Computed values

bare Ru(0001) surface, ordered monolayer of the phosphonic acid C6H7O3P (R-PO(OH)2 → RPO3H* + ½ H2, R = phenyl), 4.54 × 10¹⁴ molecules/cm², 2 per cell by rev-vdW-DF2 => average number of molecule–surface bonds 3 per molecule, average adsorbate–substrate bond length d(O–Ru) 2.23 angstrom
CaCu5-type LaCu5 [P6/mmm, no. 191] by RPBE (remark: not checked against measurements) => combined area of the spin-up and spin-down Fermi surfaces 29.2 Å⁻², mean Fermi velocity v_F 5.10 ×10⁵ m/s, density of states at the Fermi level 0.694 states/(eV atom)
wurtzite ZnO with Na on 8.33% of the cation sites and Al on 8.33% of the cation sites, stress-free, one quasi-random Zn40Na4Al4O48 cell, single domain by r2SCAN+rVV10 (remark: not checked against measurements) => stiffness tensor element c11 193 GPa, stiffness tensor element c12 118 GPa, stiffness tensor element c13 105 GPa, stiffness tensor element c33 188 GPa, stiffness tensor element c44 36 GPa
Cu2Sb [P4/nmm] by DFT (r2SCAN) (remark: not checked against measurements) => specific Sharvin conductance, (001) plane 0.564 ×10¹⁵ S/m², specific Sharvin conductance, (100) plane 0.690 ×10¹⁵ S/m², specific Sharvin conductance, (110) plane 0.677 ×10¹⁵ S/m², specific Sharvin conductance, (101) plane 0.646 ×10¹⁵ S/m², specific Sharvin conductance, (111) plane 0.652 ×10¹⁵ S/m², ⟨G/A⟩ in the ballistic limit, averaged over all plane normals 0.642 ×10¹⁵ S/m²
sapphire (Al2O3), Ir dopant on an Al site, total magnetic moment 2 μB for q = +2 and 1 μB for q = +1 by hybrid DFT (HSE06) => mass-weighted displacement ΔQ between charge states +2 and +1 1.01 amu^½ Å, largest atomic displacement between the +2 and +1 charge states 0.11 angstrom
AlH3Br* dissociation to AlH3* + Br* at the (110) surface of tungsten by harmonic transition-state theory on RPBE//rev-vdW-DF2 => log10 of the forward rate coefficient in s⁻¹ at 200 °C 3.2, log10 of the forward rate coefficient in s⁻¹ at 300 °C 4.7, log10 of the forward rate coefficient in s⁻¹ at 400 °C 5.8, log10 of the reverse reaction rate per site in s⁻¹ at unit coverages and 300 °C 4.7
face-centred cubic iridium (100) surface beneath a thin melt-quenched ruthenium layer, layer areal density 27 atoms/nm², average of 2 samples, 118 Å² in-plane cell by PBEsol+SOC + Boltzmann transport (remark: the same calculation in r2SCAN missed its lab check; a learned potential made the layer; so thin a layer can crystallize, which makes the result depend on the cell) => degree of diffuse electron scattering, 1 - p (0 when purely specular) 0.440, (ρ_film − ρ_0)·t/2 for a thick film with two identical surfaces 3.39 μΩ cm nm
Si-terminated PtSi(011) slab (axes b < a < c) carrying adsorbed SiH2F2 by r2SCAN+rVV10//rev-vdW-DF2 (remark: the same calculation in rev-vdW-DF2 missed its lab check on binding energies) => harmonic Gibbs free energy of adsorption at 10 Pa and 200 °C 0.81 eV, harmonic Gibbs free energy of adsorption at 10 Pa and 300 °C 1.02 eV, harmonic Gibbs free energy of adsorption at 10 Pa and 400 °C 1.23 eV
ZnInGaO4 [R3m], Cr on Ga's site by hybrid DFT (HSE06) (remark: less sure for a partly filled d or f shell; a charge may not be stable; the host's gap may be too narrow; this method missed its lab check) => trap level E_t − E_v (+/2+) 0.17 eV, trap depth E_c − E_t (+/2+) 2.86 eV
the reaction Co(Cp)* → Co* + (Cp)* on Al/Co-terminated CoAl(110) by harmonic transition-state theory on rev-vdW-DF2 (remark: this method missed its lab check on barriers; a much lower path may exist; DFT didn't follow the whole path) => log10 of the forward rate coefficient in s⁻¹ at 200 °C -1.1, log10 of the forward rate coefficient in s⁻¹ at 300 °C 1.3, log10 of the forward rate coefficient in s⁻¹ at 400 °C 2.9
AlCl3* + CuI* -> AlCl3I* + Cu* on Al-terminated θ-CuAl2 (001) by harmonic transition-state theory on RPBE//rev-vdW-DF2 (remark: the surface itself rearranges) => log10 of the reverse reaction rate per site in s⁻¹ at unit coverages and 300 °C 9.4
amorphous In-Ga-Zn oxide (In:Ga:Zn = 4:1:1), O atom (bonded to 2 In and 1 Ga; 2.47 Å from the defect) at an O vacancy holding one H (charge +1; as H on metal; the missing O was bonded to 3 In and 1 Ga; nearest metals In at 2.2 Å, In at 2.2 Å, In at 2.3 Å, Ga at 2.4 Å and In at 3.1 Å) by LAK on r2SCAN geometries (remark: such values missed their lab check; a learned potential made the glass) => ¹⁷O NMR quadrupolar coupling parameter C_Q 5.25 MHz
CCHC* → CHC* + C* on O-precovered Rh(111) (13.9 O/nm²), lateral cell area: 1.01 nm² by rev-vdW-DF2 (remark: not checked against measurements; the surface itself rearranges; the layer rearranges into a higher form than its reference, and a lower one may exist; an adsorbed state may be short-lived; an adsorbed atom has sunk below the surface) => reaction energy at infinite separation of the adsorbed species -0.11 eV
Zr5Ni4Al intermetallic [P4/m, no. 83], r2SCAN-relaxed structure by hybrid DFT (HSE06) => specific Sharvin conductance, (001) plane 0.386 ×10¹⁵ S/m², specific Sharvin conductance, (100) plane 0.268 ×10¹⁵ S/m², specific Sharvin conductance, (110) plane 0.276 ×10¹⁵ S/m², specific Sharvin conductance, (101) plane 0.376 ×10¹⁵ S/m², specific Sharvin conductance, (111) plane 0.366 ×10¹⁵ S/m²
Ni(EtCp) adsorbed on Ni-terminated δ-Ni2Si(100) (axes b < a < c) by rev-vdW-DF2 => shortest Ni-Si distance (adsorbate Ni, surface Si) 2.27 angstrom, shortest bond from adsorbate Ni to surface Ni 2.48 angstrom, shortest C-Ni distance (adsorbate C, surface Ni) 2.08 angstrom, r_max(Ni–C), adsorbate-internal bonds 2.20 angstrom, r_max(C–C), adsorbate-internal bonds 1.53 angstrom, length of the Ni–H bond in the adsorbed state 1.72 angstrom
gas-phase ion-pair formation e⁻ + AlMe2(vinyl) → AlMe(vinyl)⁺ + CH3⁻ + e⁻ by r2SCAN-D4//ωB97X-D3(BJ) (remark: not checked against measurements) => 0 K thermochemical threshold energy 9.73 eV